First-principles data

According to MACE-MPA-0 (machine-learned potential), monoclinic Sn2GeSiO8 [C2] has a volume per atom of 18 Å³/atom.